{"compound": "amorphous mixed oxide of indium, gallium and zinc in the atomic proportions 2:3:1", "system": "O atom (bonded to 3 In and 1 Zn; 2.96 Å from the defect) at interstitial H (charge +1; as a hydroxyl; nearest metals Ga at 2.4 Å, Ga at 2.6 Å, In at 2.7 Å, Ga at 2.8 Å and Ga at 3.0 Å)", "method": "r2SCAN", "remark": "such values missed their lab check; a learned potential made the glass; the sign means little, as η is near 1", "quadrupole coupling C_Q of ¹⁷O [MHz]": -2.40, "field-gradient asymmetry η": 0.93}
{"compound": "amorphous InGaO_x (In/Ga = 1/5)", "system": "O atom (bonded to 1 In and 2 Ga; 3.60 Å from the defect) at an O vacancy with one H 2.9 Å away (charge -1; as H on metal; the missing O was bonded to 4 Ga; the metals nearest to the vacant site are Ga at 1.4 Å, Ga at 1.5 Å, Ga at 2.4 Å, Ga at 3.5 Å and Ga at 3.8 Å)", "method": "r2SCAN", "remark": "such values missed their lab check; a learned potential made the glass; metals trap two of the electrons, and in HSE06 such forms are almost never as stable as charge +1", "quadrupole coupling C_Q of ¹⁷O [MHz]": 5.74, "field-gradient asymmetry η": 0.48}
{"compound": "amorphous mixed oxide of indium, gallium and zinc in the atomic proportions 1:4:1", "system": "O atom (bonded to 2 In, 1 Ga and 1 Zn; 3.54 Å from the defect) at interstitial H (charge +1; as a hydroxyl; nearest metals Ga at 2.2 Å, Zn at 2.4 Å, Ga at 2.7 Å, In at 2.8 Å and In at 2.9 Å)", "method": "r2SCAN", "remark": "such values missed their lab check; a learned potential made the glass; the sign means little, as η is near 1", "quadrupole coupling C_Q of ¹⁷O [MHz]": 2.60, "field-gradient asymmetry η": 0.96}
{"compound": "amorphous InGaO_x (In/Ga = 1/1)", "system": "O atom (bonded to 3 In and 1 Ga; 3.18 Å from the defect) at an O vacancy (charge +2; the missing O was bonded to 3 In and 1 Ga; nearest metals In at 2.4 Å, In at 2.5 Å, Ga at 2.7 Å, In at 2.7 Å and Ga at 3.2 Å)", "method": "r2SCAN", "remark": "such values missed their lab check; a learned potential made the glass; the structure isn't a minimum in HSE06", "quadrupole coupling C_Q of ¹⁷O [MHz]": 3.03, "field-gradient asymmetry η": 0.64}
{"compound": "amorphous In-Ga oxide (In:Ga = 1:2)", "system": "O atom (neighbours Ga at 1.91 Å (which has 4 O), Ga at 1.92 Å (4 O), In at 2.26 Å (5 O); 1.64 Å from the defect) at an O vacancy (charge +2; the missing O was bonded to 3 Ga; nearest metals Ga at 1.9 Å, Ga at 2.1 Å, Ga at 2.4 Å, Ga at 3.1 Å and In at 3.3 Å)", "method": "LAK on r2SCAN geometries", "remark": "such values missed their lab check; a learned potential made the glass; the sign means little, as η is near 1", "quadrupole coupling C_Q of ¹⁷O [MHz]": 4.35, "field-gradient asymmetry η": 0.99}
{"compound": "amorphous In-Zn oxide (In:Zn = 1:5)", "system": "O atom (bonded to 4 Zn at 1.93 to 2.28 Å), defect-free, quenched sample 4", "method": "r2SCAN", "remark": "such values missed their lab check; a learned potential made the glass", "quadrupole coupling C_Q of ¹⁷O [MHz]": 0.92, "field-gradient asymmetry η": 0.75}
{"compound": "amorphous In2O3", "system": "O atom (bonded to 4 In at 2.14 to 2.20 Å), defect-free, quenched sample 6", "method": "HSE06 on r2SCAN geometries", "remark": "such values missed their lab check; a learned potential made the glass", "quadrupole coupling C_Q of ¹⁷O [MHz]": 1.59}
{"compound": "amorphous In-Ga-Zn oxide (In:Ga:Zn = 2:1:3)", "system": "O atom (bonded to 2 In and 2 Zn; 3.81 Å from the defect) at interstitial H (charge -1; as a hydroxyl; nearest metals Zn at 2.4 Å, Ga at 2.4 Å, In at 2.6 Å, In at 2.8 Å and Zn at 3.0 Å)", "method": "r2SCAN", "remark": "such values missed their lab check; a learned potential made the glass; metals trap two of the electrons, and in HSE06 such forms are almost never as stable as charge +1", "quadrupole coupling C_Q of ¹⁷O [MHz]": -2.00, "field-gradient asymmetry η": 0.63}
{"compound": "amorphous mixed oxide of indium, gallium and zinc in the atomic proportions 4:1:1", "system": "O atom (bonded to 2 In and 1 Ga at 1.88 to 2.13 Å), defect-free, quenched sample 5", "method": "HSE06 on r2SCAN geometries", "remark": "such values missed their lab check; a learned potential made the glass", "quadrupole coupling C_Q of ¹⁷O [MHz]": 5.74}
{"compound": "amorphous In-Zn oxide (In:Zn = 2:1)", "system": "O atom (bonded to 2 In and 1 Zn at 1.98 to 2.27 Å), defect-free, quenched sample 3", "method": "r2SCAN", "remark": "such values missed their lab check; a learned potential made the glass", "quadrupole coupling C_Q of ¹⁷O [MHz]": 1.89, "field-gradient asymmetry η": 0.86}
{"compound": "amorphous mixed oxide of indium, gallium and zinc in the atomic proportions 1:2:1", "system": "O atom (bonded to 1 In and 2 Ga; to 1 In, 2 Ga and 1 Zn without the defect; 2.00 Å from the defect) at an O vacancy (charge 0; the missing O was bonded to 2 Ga and 2 Zn; nearest metals Ga at 1.3 Å, Zn at 1.8 Å, Zn at 2.0 Å, Ga at 2.4 Å and Ga at 3.2 Å)", "method": "r2SCAN", "remark": "such values missed their lab check; a learned potential made the glass; includes a lasting rearrangement of the glass", "quadrupole coupling C_Q of ¹⁷O [MHz]": 5.37, "field-gradient asymmetry η": 0.50}
{"compound": "amorphous mixed oxide of indium, gallium and zinc in the atomic proportions 1:3:6", "system": "O atom (bonded to 2 Ga and 1 Zn; 3.26 Å from the defect) at an O vacancy (charge 0; the missing O was bonded to 1 In, 1 Ga and 2 Zn; nearest metals In at 1.6 Å, Ga at 1.9 Å, Zn at 2.1 Å, Zn at 2.1 Å and Zn at 3.5 Å)", "method": "LAK on r2SCAN geometries", "remark": "such values missed their lab check; a learned potential made the glass", "quadrupole coupling C_Q of ¹⁷O [MHz]": 3.76}
{"compound": "amorphous GaZnO_x (Ga/Zn = 5/1)", "system": "O atom (neighbours Ga at 1.88 Å (which has 4 O), Ga at 1.90 Å (3 O), Zn at 2.03 Å (4 O), Ga at 2.21 Å (5 O); 2.71 Å from the defect) at interstitial H (charge -1; as H on metal; nearest metals Ga at 1.5 Å, Ga at 2.7 Å, Ga at 2.8 Å, Ga at 3.2 Å and Zn at 3.4 Å)", "method": "r2SCAN", "remark": "such values missed their lab check; a learned potential made the glass; usually not the lowest form at this charge", "quadrupole coupling C_Q of ¹⁷O [MHz]": -2.51, "field-gradient asymmetry η": 0.89}
{"compound": "amorphous In-Ga-Zn oxide (In:Ga:Zn = 3:2:1)", "system": "O atom (bonded to 1 Ga and 2 Zn; 3.09 Å from the defect) at an O vacancy (charge +2; the missing O was bonded to 3 In and 1 Zn; nearest metals In at 2.3 Å, In at 2.3 Å, Zn at 2.5 Å, In at 2.5 Å and Ga at 3.4 Å)", "method": "LAK on r2SCAN geometries", "remark": "such values missed their lab check; a learned potential made the glass; includes a lasting rearrangement of the glass", "quadrupole coupling C_Q of ¹⁷O [MHz]": 5.18}
{"compound": "amorphous GaZnO_x (Ga/Zn = 1/5)", "system": "O atom (bonded to 3 Zn at 1.87 to 1.90 Å), defect-free, quenched sample 3", "method": "r2SCAN", "remark": "such values missed their lab check; a learned potential made the glass", "quadrupole coupling C_Q of ¹⁷O [MHz]": 2.65, "field-gradient asymmetry η": 0.37}
{"compound": "amorphous InGaO_x (In/Ga = 2/1)", "system": "O atom (bonded to 2 In and 1 Ga; 3.81 Å from the defect) at interstitial H (charge -1; as a hydroxyl; nearest metals Ga at 2.4 Å, In at 2.5 Å, In at 2.6 Å, In at 2.6 Å and In at 2.9 Å)", "method": "LAK on r2SCAN geometries", "remark": "such values missed their lab check; a learned potential made the glass; it may ionize in a larger cell; metals trap two of the electrons, and in HSE06 such forms are almost never as stable as charge +1", "quadrupole coupling C_Q of ¹⁷O [MHz]": 4.44}
{"compound": "amorphous InZnO_x (In/Zn = 1/3)", "system": "O atom (neighbours Zn at 1.92 Å (which has 4 O), Zn at 1.98 Å (4 O), Zn at 2.04 Å (4 O), Zn at 2.14 Å (4 O); 2.38 Å from the defect) at an O vacancy holding two H (charge 0; as two H on metals; the missing O was bonded to 4 Zn; nearest metals Zn at 1.7 Å, Zn at 2.0 Å, Zn at 2.5 Å, Zn at 3.1 Å and Zn at 3.4 Å)", "method": "LAK on r2SCAN geometries", "remark": "such values missed their lab check; a learned potential made the glass; includes a lasting rearrangement of the glass; the sign means little, as η is near 1", "quadrupole coupling C_Q of ¹⁷O [MHz]": -2.69, "field-gradient asymmetry η": 0.94}
{"compound": "amorphous InZnO_x (In/Zn = 1/2)", "system": "O atom (bonded to 4 Zn; 3.66 Å from the defect) at an O vacancy (charge 0; the missing O was bonded to 4 Zn; nearest metals Zn at 1.4 Å, Zn at 1.6 Å, Zn at 1.7 Å, Zn at 2.3 Å and Zn at 3.1 Å)", "method": "r2SCAN", "remark": "such values missed their lab check; a learned potential made the glass", "quadrupole coupling C_Q of ¹⁷O [MHz]": 2.85, "field-gradient asymmetry η": 0.62}
{"compound": "amorphous InZnO_x (In/Zn = 5/1)", "system": "O atom (bonded to 4 In at 2.12 to 2.35 Å), defect-free, quenched sample 7", "method": "HSE06 on r2SCAN geometries", "remark": "such values missed their lab check; a learned potential made the glass", "quadrupole coupling C_Q of ¹⁷O [MHz]": 2.13}
{"compound": "glassy Ga2O3", "system": "O atom (bonded to 3 Ga; 3.48 Å from the defect) at interstitial H (charge -1; as a hydroxyl; nearest metals Ga at 2.4 Å, Ga at 2.5 Å, Ga at 2.7 Å, Ga at 3.3 Å and Ga at 3.3 Å)", "method": "LAK on r2SCAN geometries", "remark": "such values missed their lab check; a learned potential made the glass; metals trap two of the electrons; includes a lasting rearrangement of the glass", "quadrupole coupling C_Q of ¹⁷O [MHz]": 4.35}
{"compound": "amorphous GaZnO_x (Ga/Zn = 1/1)", "system": "O atom (bonded to 1 Ga and 2 Zn at 1.84 to 1.96 Å) (the higher in coupling of 2 such), defect-free, quenched sample 5", "method": "HSE06 on r2SCAN geometries", "remark": "such values missed their lab check; a learned potential made the glass", "quadrupole coupling C_Q of ¹⁷O [MHz]": 6.14}
{"compound": "amorphous mixed oxide of indium, gallium and zinc in the atomic proportions 3:1:2", "system": "O atom (bonded to 1 In and 3 Zn; 3.14 Å from the defect) at an O vacancy holding one H (charge -1; as H on metal; the missing O was bonded to 1 In and 2 Zn; nearest metals Zn at 1.8 Å, In at 1.9 Å, Zn at 1.9 Å, In at 3.1 Å and Ga at 3.5 Å)", "method": "r2SCAN", "remark": "such values missed their lab check; a learned potential made the glass; it may ionize in a larger cell; metals trap two of the electrons, and in HSE06 such forms are almost never as stable as charge +1; the sign means little, as η is near 1", "quadrupole coupling C_Q of ¹⁷O [MHz]": -2.71, "field-gradient asymmetry η": 0.99}
{"compound": "a-InGaZnO4 (cooling rate 270 K/ps)", "system": "O atom (bonded to 2 Ga and 1 Zn; 3.41 Å from the defect) at an O vacancy with one H 3.5 Å away (charge -1; as H on metal; the missing O was bonded to 1 In and 3 Zn; the metals nearest to the vacant site are In at 1.6 Å, In at 1.8 Å, Zn at 2.0 Å, Zn at 3.6 Å and In at 3.9 Å)", "method": "LAK on r2SCAN geometries", "remark": "such values missed their lab check; a learned potential made the glass; metals trap two of the electrons, and in HSE06 such forms are almost never as stable as charge +1; includes a lasting rearrangement of the glass", "quadrupole coupling C_Q of ¹⁷O [MHz]": 5.32}
{"compound": "amorphous InGaO_x (In/Ga = 3/1)", "system": "O atom (bonded to 2 In and 2 Ga; to 1 In and 2 Ga without the defect; 3.89 Å from the defect) at interstitial H (charge +1; as a hydroxyl; nearest metals Ga at 2.5 Å, In at 2.5 Å, Ga at 2.7 Å, In at 2.7 Å and Ga at 3.0 Å)", "method": "r2SCAN", "remark": "such values missed their lab check; a learned potential made the glass; includes a lasting rearrangement of the glass", "quadrupole coupling C_Q of ¹⁷O [MHz]": -1.94, "field-gradient asymmetry η": 0.34}
{"compound": "amorphous GaZnO_x (Ga/Zn = 1/2)", "system": "O atom (bonded to 1 Ga and 2 Zn; 2.54 Å from the defect) at an O vacancy (charge +2; the missing O was bonded to 1 Ga and 3 Zn; nearest metals Ga at 1.8 Å, Zn at 2.2 Å, Zn at 2.3 Å, Zn at 2.3 Å and Zn at 3.1 Å)", "method": "LAK on r2SCAN geometries", "remark": "such values missed their lab check; a learned potential made the glass", "quadrupole coupling C_Q of ¹⁷O [MHz]": 4.30}
{"compound": "amorphous In-Ga-Zn oxide (In:Ga:Zn = 10:1:1)", "system": "O atom (bonded to 4 In; 3.50 Å from the defect) at an O vacancy (charge +2; the missing O was bonded to 3 In and 1 Zn; nearest metals In at 2.0 Å, Zn at 2.2 Å, In at 2.2 Å, In at 2.9 Å and Zn at 3.1 Å)", "method": "LAK on r2SCAN geometries", "remark": "such values missed their lab check; a learned potential made the glass; includes a lasting rearrangement of the glass", "quadrupole coupling C_Q of ¹⁷O [MHz]": 1.88}
{"compound": "amorphous GaZnO_x (Ga/Zn = 2/1)", "system": "O atom (bonded to 2 Ga and 1 Zn; 2.76 Å from the defect) (the lower in coupling of 2 such) at an O vacancy holding one H (charge -1; as H on metal; the missing O was bonded to 2 Ga and 1 Zn; nearest metals Zn at 1.8 Å, Ga at 1.8 Å, Ga at 2.4 Å, Ga at 3.0 Å and Ga at 3.2 Å)", "method": "r2SCAN", "remark": "such values missed their lab check; a learned potential made the glass; it may ionize in a larger cell; metals trap two of the electrons", "quadrupole coupling C_Q of ¹⁷O [MHz]": 4.17, "field-gradient asymmetry η": 0.36}
{"compound": "amorphous mixed oxide of indium, gallium and zinc in the atomic proportions 1:1:2", "system": "O atom (bonded to 1 In, 1 Ga and 2 Zn at 1.82 to 2.12 Å), defect-free, quenched sample 8", "method": "r2SCAN", "remark": "such values missed their lab check; a learned potential made the glass", "quadrupole coupling C_Q of ¹⁷O [MHz]": -1.62, "field-gradient asymmetry η": 0.69}
{"compound": "amorphous In-Ga-Zn oxide (In:Ga:Zn = 2:1:2)", "system": "O atom (bonded to 1 In, 1 Ga and 1 Zn; 2.71 Å from the defect) at interstitial H (charge +1; as a hydroxyl; nearest metals Zn at 2.3 Å, Ga at 2.5 Å, Zn at 2.5 Å, In at 2.7 Å and Ga at 2.9 Å)", "method": "r2SCAN", "remark": "such values missed their lab check; a learned potential made the glass", "quadrupole coupling C_Q of ¹⁷O [MHz]": 4.64, "field-gradient asymmetry η": 0.26}
{"compound": "amorphous mixed oxide of indium, gallium and zinc in the atomic proportions 1:1:4", "system": "O atom (bonded to 1 Ga and 2 Zn; to 1 Ga and 3 Zn without the defect; 3.51 Å from the defect) at an O vacancy with one H 4.2 Å away (charge -1; as H on metal; the missing O was bonded to 4 Zn; the metals nearest to the vacant site are Zn at 1.5 Å, Zn at 1.7 Å, In at 2.1 Å, Zn at 2.7 Å and Zn at 3.3 Å)", "method": "HSE06 on r2SCAN geometries", "remark": "such values missed their lab check; a learned potential made the glass; it may ionize in a larger cell; metals trap two of the electrons, and in HSE06 such forms are almost never as stable as charge +1", "quadrupole coupling C_Q of ¹⁷O [MHz]": 4.06}
{"compound": "amorphous mixed oxide of indium, gallium and zinc in the atomic proportions 5:1:6", "system": "O atom (bonded to 2 In and 2 Zn; 3.10 Å from the defect) at interstitial H (charge -1; as H on metal; nearest metals Zn at 1.7 Å, In at 1.9 Å, Zn at 2.2 Å, Zn at 3.3 Å and In at 3.5 Å)", "method": "LAK on r2SCAN geometries", "remark": "such values missed their lab check; a learned potential made the glass; usually not the lowest form at this charge; the sign means little, as η is near 1", "quadrupole coupling C_Q of ¹⁷O [MHz]": -2.64}